Crystal  Symmetry  System  Theory  Remark  Isotropic hyperfine interaction with the ²⁹Si nucleus [MHz]  Anisotropic HF interaction constant b for ²⁹Si (defined by A∥ = a + 2b) [MHz]
beta-trisilicon tetranitride  -  P on the N site (P_N), charge +1, spin 1/2, on the N site with 3 Si at a mean 1.73 Å, about C3h symmetry, nucleus: Si with 4 N at 1.72 to 1.73 Å, 4.38 Å from the atom with the most spin, mean of 6 alike  PBEsol on HSE06 geometries  this charge is never the stable one; the isotropic part lacks core polarization  -0.83  -0.24
alpha-quartz SiO2  P3221  interstitial N, charge -2, spin 1/2, about C1 symmetry, nucleus: Si with 4 O at 1.68 to 1.74 Å and 1 N at 1.76 Å, 1.76 Å from the atom with the most spin  HSE  this charge is never the stable one; the isotropic part lacks core polarization  36.0  -3.39
4H-SiC  P63mc  Fe on Si's site, 4H polytype, charge -1, spin 5/2, on the hexagonal site of Si, about C3v symmetry, nucleus: Si with 4 C at 1.84 to 1.90 Å, 3.08 Å from the atom with the most spin, mean of 6 alike  HSE  the isotropic part lacks core polarization  -3.78  -0.60
elemental silicon (Si)  -  Te-vacancy complex (V_Si–Te_Si), charge -1, spin 1/2, about Cs symmetry, nucleus: Si with 3 Si at 2.36 to 2.40 Å, with the most spin, mean of 2 alike  PBEsol on HSE06 geometries  the isotropic part lacks core polarization  -264  -17.0